Simulation summary

According to DFT (PBEsol), ordered Ta<sub>1.5</sub>Nb<sub>0.5</sub>O<sub>5</sub> (Pm, no. 6) (+4.5% biaxial strain in the (100) plane) has a theoretical bandgap of 1.54 eV.
According to WC, Sr<sub>2</sub>RuO<sub>2</sub>S<sub>2</sub> (I4/mmm, no. 139) (-1.5% biaxial strain in the (110) plane) has a DOS within ~0.2 eV of E<sub>F</sub> of 0.516 states/eV per atom, a spin polarization around the Fermi energy of -28.91 % and a largest single-site spin moment (m<sub>max</sub>) of 1.144 Bohr magnetons.
According to DFT (PBEsol), CuAlTi<sub>2</sub>O<sub>6</sub> (R3, no. 146) (+1.2% biaxial strain in the (0001) plane) (remark: doubtful) has a static dielectric constant ε<sub>0</sub> of 29.7.
According to PBE+D3(BJ), WSSe (R3m, no. 160) has a volume of 18.5 Å³/atom.
At the HSE06@PBE level, Li<sub>5</sub>AgCl<sub>6</sub> (P-3m1, no. 164) (-1.5% uniaxial strain along [1-100]) shows a theoretical direct band gap of 5.051 eV.
According to PET-OMAD-S (machine-learned potential), MoB2 (P63/mmc) has an isotropic shear modulus μ (Hill approximation) of 211.8 GPa, a Hill-averaged Young's modulus of 511.4 GPa, a c<sub>11</sub> of 543.0 GPa, a c<sub>12</sub> of 132.3 GPa, a c<sub>13</sub> of 162.1 GPa and a c<sub>33</sub> of 634.5 GPa. Experiment gives MoB2 (phase not stated) a Young's modulus of 569 GPa.
At the PBE+U level, Sr<sub>8</sub>CaEuSi<sub>6</sub> (I4/m, no. 87) shows a largest single-site spin moment (m<sub>max</sub>) of 6.760 Bohr magnetons.
At the MACE-MPA-0 (machine-learned potential) level, InAlZnO<sub>4</sub> (R3m, no. 160) shows an E<sub>form</sub> of -2.18 eV per atom.
At the SevenNet-0+D3(BJ) (machine-learned potential) level, CdZn<sub>3</sub>S<sub>2</sub>Se<sub>2</sub> (P3m1, no. 156) (-2.4% uniaxial strain along [1-100]) shows an E(ε) − E(0) of 2.251 meV per atom and a tension-positive uniaxial stress of -1.330 GPa.
According to SevenNet-l3i5 (machine-learned potential), VMo2C3 (P-6m2) has a bulk modulus K of 348 GPa.
At the DFT (r2SCAN) level, TiMo3N4 (P2/m) (-0.8% biaxial strain in the (001) plane) shows a DOS within ~0.2 eV of E<sub>F</sub> of 0.410 states/eV per atom, an E(ε) − E(0) of 3.028 meV per atom and a ⟨σ<sub>∥</sub>⟩ (tension positive) of -5.822 GPa.
At the DFT (PBEsol) level, a free-standing 2D crystal of AlCl3 (+1% biaxial strain in its plane) (remark: doubtful) shows a directionally averaged hole effective mass (harmonic mean) of 1.948 m₀.